Computed values

r2SCAN run on Na5HBr3F [Cm] (remark: without LO-TO splitting) finished: ω_max(Γ) = 722 cm-1
r2SCAN0 run on Al3P2As [C222], at a pressure of 1.5 GPa finished: theoretical E_g^dir = 2.986 eV
rVV10 run on PtZrHfSe6 [P3m1] finished: elastic stiffness coefficient c33 = 40.54 GPa, elastic stiffness coefficient c44 = 13.55 GPa, ν (Hill average) = 0.241
TM run on CuMo [P6_3/mmc] finished: volume per atom = 14.9 A^3/atom
r2SCAN run on KLaSrSSe2 [Cmcm] (remark: doubtful) finished: direction-averaged hole mass m_h (harmonic mean) = 1.920 mₑ
r2SCAN run on Al7Ru [P2/m] finished: theoretical VBM–CBM gap = 0.00 eV
HSE06 run on AlGaSc4N6 [Amm2] finished: volume per atom = 10.6 A^3/atom
MACE-MPA-0 (machine-learned potential) run on ScLaSbTe [R3m] finished: formation energy = -1.26 eV per atom
r2SCAN run on ZrSrBaS4 [P2_1/m], in the BaSrTiS4 lattice (remark: without LO-TO splitting) finished: ω_max(Γ) = 426 cm-1
r2SCAN run on GaInZrSc [P4mm] finished: volume per atom = 20.3 A^3/atom
r2SCAN run on ThCaF6 [Fm-3m] finished: lattice constant a = 8.982 angstrom, crystallographic density D_x = 3.539 g/cc, average nearest-neighbor distance ⟨d_NN⟩ = 2.240 angstrom
PET-OMAD-S (machine-learned potential) run on BiRbTe2 [R-3m] finished: modulus of rigidity (Hill average) = 15.13 GPa, polycrystalline Young's modulus (Hill) = 37.57 GPa, elastic stiffness coefficient c11 = 42.86 GPa, elastic stiffness coefficient c12 = 9.22 GPa, elastic stiffness coefficient c13 = 17.72 GPa, elastic stiffness coefficient c33 = 44.49 GPa
mBEEF run on AlYF6 [Fm-3m], ε_biax = -1.5% in the (001) plane finished: volume per atom = 15.3 A^3/atom
HSE06+D3(BJ) run on Al4Se3S3 [Cm], +1% uniaxial strain along [001], other dimensions held finished: theoretical VBM–CBM gap = 2.25 eV
PBEsol run on In5AlN3As3 [P3m1] finished: bulk elastic modulus = 82 GPa
MACE-MPA-0 (machine-learned potential) run on In2CuPdAu2 [C2] finished: modulus of rigidity (Hill average) = 22.77 GPa, polycrystalline Young's modulus (Hill) = 63.00 GPa, ν (Hill average) = 0.383, polycrystalline P-wave velocity = 3.183 km s⁻¹, polycrystalline shear wave velocity = 1.384 km s⁻¹, Θ_D (elastic) = 176.1 K
PBEsol run on Al8P7As [F-43m] finished: elastic stiffness coefficient c44 = 58.45 GPa, ν (Hill average) = 0.275, H_V (empirical estimate) = 6.781 GPa, polycrystalline P-wave velocity = 7.552 km s⁻¹, polycrystalline shear wave velocity = 4.205 km s⁻¹, Θ_D (elastic) = 507.4 K
PBEsol run on Al2Se5 [I4/m] finished: static relative permittivity = 19.8
PBEsol run on AlV5 [Cmmm] (remark: without LO-TO splitting) finished: ω_max(Γ) = 389 cm-1
r2SCAN run on Al4Ru5Mo [P4/mmm] finished: formation energy = -0.59 eV per atom
WC run on SnTiZr2 [P4/mmm] finished: N(E) within ~0.2 eV of E_F = 1.277 states/eV per atom, Fermi velocity averaged over the Fermi surface = 2.543 10⁵ m/s
HSE06 run on AlAuScLi [F-43m] (remark: without LO-TO splitting) finished: ω_max(Γ) = 380 cm-1
PET-OMat-S (machine-learned potential) run on YGe2 [P6/mmm] finished: volume per atom = 21.9 A^3/atom
PBEsol run on AlMgPSe [R3m] finished: m_e* = 0.38 mₑ